## CF2 adsorbed on α-cristobalite SiO2(101) with 2.4 OSiMe3 and 2.4 OH per nm², coverage 0.61 per nm², intact
RPBE-D3//r2SCAN+rVV10 results
remark: not checked against measurements; one of several forms of this termination; at best metastable, as a reacted form is lower in r2SCAN+rVV10
ΔE<sub>ads</sub> (negative means binding): -0.24 eV

## gaseous Si(NMe2)2, name: bis(dimethylamido)silicon
binary-encounter-Bethe (BEB) theory on Hartree-Fock orbitals with an ωB97M-V threshold results
remark: not checked against measurements
electron-impact ionisation rate coefficient for Maxwellian electrons at kT = 2 eV: 8.9e-16 m³/s
electron-impact ionisation rate coefficient for Maxwellian electrons at kT = 3 eV: 5.3e-15 m³/s
electron-impact ionisation rate coefficient for Maxwellian electrons at kT = 5 eV: 2.9e-14 m³/s
electron-impact ionisation rate coefficient for Maxwellian electrons at kT = 10 eV: 1.4e-13 m³/s

## lithium- and hafnium-codoped wurtzite GaN, with 12.5% and 25% of cation sites occupied, respectively, zero stress, one Ga<sub>30</sub>Hf<sub>12</sub>Li<sub>6</sub>N<sub>48</sub> special quasirandom structure (SQS), single-domain
DFT (LDA) results
remark: not checked against measurements
piezoelectric modulus e<sub>33</sub>: 2.88 C/m2
piezoelectric modulus e<sub>31</sub>: -0.57 C/m2
piezoelectric modulus e<sub>15</sub>: -0.22 C/m2
piezoelectric stress constant e<sub>31</sub>,f of a clamped thin film: -2.47 C/m2

## LaSn (space group Cmcm), r2SCAN cell and atomic positions, with b > a > c
HSE06 + Boltzmann transport with a constant mean free path results
remark: not checked against measurements
transverse ordinary magnetoresistance Δρ/ρ<sub>0</sub> (three-axis mean, B × mean free path = 100 T·nm): 0.95 %
transverse ordinary magnetoresistance Δρ/ρ<sub>0</sub> (three-axis mean, B × mean free path = 1000 T·nm): 37 %
longitudinal orbital magnetoresistance Δρ/ρ at Bℓ = 100 T nm, averaged over three axes: 0.53 %
longitudinal orbital magnetoresistance Δρ/ρ at Bℓ = 1000 T nm, averaged over three axes: 23 %

## step in which adsorbed RhCl(CO)<sub>2</sub> and adsorbed Si react to give adsorbed Rh(CO)<sub>2</sub> and adsorbed SiCl on Rh(111)
harmonic transition-state theory on r2SCAN+rVV10//rev-vdW-DF2 results
remark: the same calculation in rev-vdW-DF2 missed its lab check on barriers; the slab's lower magnetic state isn't used
log₁₀(k<sub>1</sub>/s⁻¹), forward step, per site with θ = 1 for each adsorbed reactant, T = 200 °C: 6.6
log₁₀(k<sub>1</sub>/s⁻¹), forward step, per site with θ = 1 for each adsorbed reactant, T = 300 °C: 7.6
log₁₀(k<sub>1</sub>/s⁻¹), forward step, per site with θ = 1 for each adsorbed reactant, T = 400 °C: 8.4
log10 of the reverse rate coefficient in s⁻¹ per surface site at 300 °C, for unit coverages of the reacting species: 5.1

## slab model of the orthorhombic Pca21 ZrO<sub>2</sub> (001) surface (free-standing, 2 cation layers), polar along c, each face carrying 2 H<sub>2</sub>O per 27 Å² cell, with 1 H⁺ fewer on the positive face and 1 more on the negative face
r2SCAN+rVV10 results
remark: not checked against measurements
bulk-normalized polar displacement at the slab center (component along the bulk polarization): 105 %
abs. IP polar displacement, cations vs. anions, film center: 0.034 Å
polar shift of the cation sublattice against the anion sublattice at the slab center, toward the positive face: 0.303 Å

## monoclinic HfO2 (space group P21/c), interstitial Co, charge +3, spin 1, about Ci symmetry, nucleus: Hf with 7 O at 2.03 to 2.24 Å, 3.0 Å from the atom with the most spin, mean of 2 alike
DFT-HSE06 results
remark: hardly checked against measurements for such a metal; the isotropic part lacks core polarization
hafnium-177 hyperfine interaction tensor eigenvalue closest to zero: 6.15 MHz
¹⁷⁷Hf principal hyperfine coupling constant (middle by magnitude): 6.59 MHz
¹⁷⁷Hf A-tensor eigenvalue of largest magnitude: 8.10 MHz

## LaF<sub>3</sub>(0001) surface, reaction La* + 3 F* + CH3SH(g) → La vacancy + LaF2(SCH3)(g) + HF(g) at a top La atom (originally bonded to 9 F), surface area of 1.33 nm² per cell
rev-vdW-DF2//r2SCAN+rVV10 results
remark: r2SCAN+rVV10 missed its lab check on which materials etch
overall reaction energy per atom removed: 6.31 eV

## atomic O on bare beta-Si<sub>3</sub>N<sub>4</sub>(0001), adsorbate surface density 0.67 × 10¹⁸ m⁻²
r2SCAN+rVV10 results
remark: the surface is metastable, as it has a lower form; a bond of the surface opens
d<sub>min</sub>(O_ads-Si_surf): 1.66 Å

## Al (space group Fm-3m), F migration by the interstitial mechanism, under 1 bar of F2, as if the solution stayed dilute and no compound formed
r2SCAN+rVV10 + harmonic transition-state theory on rescaled r2SCAN geometries and vibrations results
remark: not checked against measurements; beyond the dilute limit, so only a formal value
log10 permeability in atoms/(m·s) at 100 °C: 40.2
log10 permeability in atoms/(m·s) at 400 °C: 30.6
log10 permeability in atoms/(m·s) at 800 °C: 26.1

## InGaZnO4 (R3m) with Ge on 11.1% of the Zn sites (1.4×10²¹ cm⁻³), crystal with Ga and Zn in separate layers, periodic array of neutral dopants, at the undoped r2SCAN lattice, no spin-orbit coupling
DFT-r2SCAN results
remark: the same calculation in HSE06 missed its lab check
calculated shift in bandgap energy from the undoped to the doped crystal (host-like band edges): -0.026 eV

## perovskite BaTiO3 with 2 Y for Ba and 1 Ba vacancy in 8 formula units, lowest arrangement found, stress-free, space group P4mm, pseudocubic axes a ≤ b ≤ c
DFT-PBEsol results
remark: not checked against measurements; functionals give different forms of the perovskite cell; the cell is polar, so this may be a frozen ferroelectric's response; includes local shifts around the defects
ionic polarization calculated from formal charges: 54.8 μC/cm2

## Ga<sub>2</sub>O<sub>3</sub> with an amorphous structure, O atom (bonded to 3 Ga at 1.81 to 1.99 Å), defect-free, melt-quenched sample 3
DFT-r2SCAN results
remark: such values missed their lab check; a learned potential made the glass
¹⁷O quadrupole coupling C_Q (eQV_zz/h): 6.64 MHz
EFG tensor asymmetry: 0.49

## the reaction Al(N(CH3)2)3* → Al(N(CH3)2)2* + N(CH3)2* on Al/Rh-terminated RhAl(110) precovered with 12.4 F per nm², 1.77 nm² cell
rev-vdW-DF2 results
remark: the layer has a lower arrangement that the search missed; the surface itself rearranges; the layer rearranges into a lower form than its reference; may include a further rebuilding of the surface
transition-state Al–N bond length for the bond being broken: 2.52 Å
ν<sub>imag</sub> of the transition state (magnitude, slab frozen): 37 cm-1
Bader charge on the adsorbate in the transition state (net): 0.34 e
zero-point vibrational energy correction to the forward reaction barrier: -0.03 eV

## Si(100)-(2×1):H,OH (one of each per dimer, OH at the same end of every dimer in a row), band of the Hf-Cl stretch of Cl bonded to Hf (2 modes per cell) at the reacting site after the step O-H* + HfCl4 → O-HfCl3* + HCl, in-plane cell area of 1.2 nm²
r2SCAN+rVV10 results
remark: the product may have lower forms
intensity-weighted ⟨ν̃_harm⟩: 364 cm-1
harmonic wavenumber ν̃ of the deuterated analogue (D instead of H): 362 cm-1

## bare Mo(110), surface Mo atom (bonded to 10 Mo, and to N and Hf of the adsorbate; 0.1 Å above the adsorbate-free surface's top heavy atom) beside intact adsorbed Hf(NMe2)4, coverage 0.89 per nm²
PBEsol ΔSCF on r2SCAN+rVV10 geometries results
remark: its lab check passed, but had no case like this
Mo 3d5/2 core-level binding energy relative to E<sub>F</sub> (calibrated against one experimental peak): 227.70 eV
molybdenum 3d5/2 core-electron binding energy shift (ΔCEBE) from the same level in the substrate: -0.19 eV

## zinc oxide, Cu–vacancy defect pair (Cu<sub>Zn</sub>–V<sub>O</sub>), charge -1, atom: Zn with 3 O at 2.01 to 2.02 Å and 1 Cu at 2.52 Å, 1.7 Å from the defect
HSE06 ΔSCF on r2SCAN geometries results
remark: such values missed their lab check, which had only other elements
change in zinc 2p binding energy from its perfect-crystal value: -0.20 eV

## interstitial H2O (molecular or as 2 OH) in a-In-Ga-Zn-O with In:Ga:Zn = 4:2:3, at a site beside a void where it rests at charge 0 as two hydroxyls, with O bonded to Zn at 2.02 Å, In at 2.18 Å, In at 2.43 Å, and O bonded to Zn at 2.01 Å, Zn at 2.07 Å, In at 2.42 Å
DFT-HSE06 results
remark: a learned potential made the glass; not checked against measurements, and a related check on crystals missed; one site in one model
energy difference ΔE (two hydroxyls minus intact molecule): -0.38 eV

## amorphous oxide with a metal composition of In:Ga:Zn = 1:2:1, O atom (bonded to 2 In and 1 Ga; 2.94 Å from the defect) at interstitial H (charge +1; as a hydroxyl; nearest metals In at 2.5 Å, Ga at 2.5 Å, In at 2.6 Å, Ga at 3.0 Å and Ga at 3.0 Å)
DFT-r2SCAN results
remark: such values missed their lab check; a learned potential made the glass; includes a lasting rearrangement of the glass
¹⁷O quadrupole coupling C_Q (eQV_zz/h): 4.58 MHz
EFG tensor asymmetry: 0.66

## wet-etch step in which liquid water breaks the Si-C bond of Si(OH)<sub>3</sub>-CH<sub>2</sub>SiH<sub>3</sub> (cluster model for SiC or SiCO), associative route in pure H₂O, 3 explicit waters in addition to the reactants
ωB97M-V/SMD//B3LYP-D4 results
remark: this method missed its lab check
gas-phase electronic energy term in the Gibbs free energy barrier ΔG‡ at 25 °C: 122.7 kJ/mol
continuum solvation correction ΔΔG_solv to the free-energy barrier at 25 °C: 8.1 kJ/mol
ZPE correction to the activation free energy at 25 °C: 4.6 kJ/mol
thermal contribution to the activation enthalpy (excluding zero-point energy) at 25 °C: -4.1 kJ/mol
entropic barrier −TΔS‡ at 25 °C: 51.9 kJ/mol

## gallium phosphide, Ga monovacancy, charge 0, spin 3/2, about Td symmetry, nucleus: Ga with 4 P at 2.36 Å, 4.58 Å from the atom with the most spin, mean of 12 alike
DFT-HSE06 results
N↑ − N↓ in the atom's Voronoi cell: -0.001 electrons
s-orbital spin population in the atom's PAW sphere: -0.001 electrons
l = 1 component of the spin population in the atom's PAW sphere: -0.002 electrons
integrated d spin density inside the atomic PAW sphere: 0.001 electrons

## wurtzite AlN with Mg on 16.7% of the cation sites and Ta on 8.33% of the cation sites, stress-free, one quasi-random Al36Mg8Ta4N48 cell, single domain
DFT-HSE06 results
remark: not checked against measurements
elastic stiffness C<sub>11</sub>: 339 GPa
elastic stiffness C<sub>12</sub>: 134 GPa
elastic stiffness C<sub>13</sub>: 113 GPa
elastic stiffness C<sub>33</sub>: 282 GPa
elastic stiffness C<sub>44</sub>: 105 GPa

## nickel monosilicide (space group Pnma), H interstitial, another low-energy site, H with 2 Ni and 2 Si neighbors, 1.58 Å from the nearest ideal Ni lattice position
DFT-r2SCAN results
remark: rough, from a coarse k-mesh
trace of the relaxation volume tensor: 3.6 Å3

## glassy phosphosilicate network of composition Si<sub>32</sub>P<sub>4</sub>O<sub>74</sub> with 0.125 P atoms per Si, reaction Si-O + HCl → Si-Cl + H-O of one molecule with one Si-O bond, at one Si–O–Si linkage of 137°, 1.63 Å breaking bond selected for a low-energy final state, target Si bonded to 4 O, leaving O to 2 Si
r2SCAN+rVV10 results
remark: the glass is a bond-switching model
calculated Γ-point band gap of the cell before the molecule is introduced: 5.94 eV
calculated Γ-point band gap of the cell at the transition state: 4.87 eV
calculated Γ-point electronic gap of the cell in the reaction's final state: 6.00 eV